DFT results

With r2SCAN, we obtain for the oxygen vacancy (V_O) after addition of H and F, in the interfacial region of amorphous SiO2 on amorphous InGaZnO4 (model 2) (in the amorphous SiO2, 1.7 Å away from interface 1) (remark: one site in one model; includes a wider rearrangement of the stack; the defect moves or rebonds away from this site; not checked against measurements) a binding energy (positive if bound) relative to a free H atom and a free F atom (charge +2 before and after) of 8.15 eV, a binding energy (positive if bound) relative to a free H atom and a free F atom (Fermi level at the VBM of amorphous InGaZnO4) of 8.15 eV and a binding energy (positive if bound) relative to a free H atom and a free F atom (Fermi level at mid-gap of amorphous InGaZnO4) of 8.15 eV.